Calculated properties

Q: What does rev-vdW-DF2 give for adsorbed Ti(N(CH3)2)(NH2) on the nitrogen/titanium-terminated (100) surface of TiN?
A: The net charge of the adsorbed species by Bader analysis is -0.05 e, the adsorption-induced work function change at a coverage of one adsorbate per 1.07 nm² is -0.23 eV and the maximum harmonic vibrational wavenumber of the adsorbate is 3430 cm⁻¹.

Task: estimate the r2SCAN+rVV10 result for a gain peak (mostly the O-H stretch of OH bonded to Hf) in the infrared difference spectrum (after less before, reacting groups only, field normal to the surface, 20 cm-1 line width) of the step O-HfCl3* + H2O → O-HfCl2(OH)* + HCl (earlier: HfCl4 binds at O-H and loses Cl as HCl) on α-cristobalite SiO2(101) with 4.9 single silanols per nm² (1.6 nm² cell) (remark: not checked against measurements; the product may have lower forms).
Answer: gain in integrated IR intensity per cell, taken as that of one line of matching height 29 km/mol

Task: estimate the transition-state theory on CCSD(T)//ωB97M-V result for the gas-phase reaction Hf(MeCp)2Me(OMe) + NH3 → Hf(MeCp)2Me(NH2) + MeOH (remark: not checked against measurements; the barrier from the reactants' complex may be much higher).
Answer: log10(k′/s⁻¹), with k′ the pseudo-first-order rate constant at 100 Pa co-reactant and 200 °C -7.6, log10(k′/s⁻¹), with k′ the pseudo-first-order rate constant at 100 Pa co-reactant and 300 °C -6.0 and log10(k′/s⁻¹), with k′ the pseudo-first-order rate constant at 100 Pa co-reactant and 400 °C -4.9

Q: What does transition-state theory on r2SCAN+rVV10 give for bis(ethylcyclopentadienyl)ruthenium adsorbed on a full inhibitor layer of methoxytrimethylsilane (bound by SiMe3(OMe) → SiC4H11O* + ½ H2; 2.5 per nm²) on clean Ru(0001) (1.57 nm² cell) (remark: not checked against measurements; with estimated vibrations)?
A: The molecular desorption activation energy from the local Arrhenius slope at 250 °C is 0.59 eV, the log10 of the pre-exponential for desorption of the adsorbed molecule without reaction, in s⁻¹, at 250 °C is 18.2, the decadic logarithm of the molecular desorption rate constant in s⁻¹ at 150 °C is 11.1 and the decadic logarithm of the molecular desorption rate constant in s⁻¹ at 250 °C is 12.5.